Simulation summary

Formula, Space group, System, Functional, Work function Φ [eV]
TaRh3, "P63/mmc, No. 194", "(0001) face, 4.4 Å film", DFT-PBEsol, 4.97